Computed values

LuAcO₃ in I4/mcm
functional: DD-r²SCANH with spin-orbit coupling
calculated band gap: 5.37 eV

Eu₅Nb₄VO₂₀ in I4₁/a
functional: DFT-r2SCAN
calculated band gap: 0.67 eV

Cd₂SnO₄ (cadmium stannate) in Pbam
functional: DFT-r2SCAN
calculated band gap: 1.13 eV

B2 RhAl in Pm-3m
functional: DFT-PBE
calculated band gap: 0.00 eV